Within DFT (PBEsol), Hf7AlC2N2 [Pmm2] (at 16 GPa) is found to have a density of states within about 0.4 eV of the Fermi level of 0.470 states/eV per atom.